Calculations on a (100) slab of ruthenium oxide (RuO₂) [C2/m] (6.9 Å film) with r²SCAN+rVV10 yield a surface energy of 1.53 J m-2.